DFT results

| crystal | space group | system | method | average DOS within approximately ±0.4 eV of the Fermi level [states/eV per atom] |
|---|---|---|---|---|
| tetragonal ScCu2Si2 | No. 139 | neutral vacancy on the copper sublattice, calculated in a cell of 25 atoms | DFT-PBEsol | 0.273 |
| hexagonal NbAu2 | No. 191 | zirconium incorporated on the gold sublattice, 8.33% Zr-doped | WC | 0.639 |